Computed values

PuPt2 (Fd-3m), neutral Pu vacancy, 24-atom cell, Pt-rich | GAM (remark: doubtful: it includes the strain energy of another functional's geometry) | ΔEf: 0.36 eV
Cu3Ca2Ge (No. 194), Ga(Ge) defect, 1 in 6 | r2SCAN | substitutional energy: 0.19 eV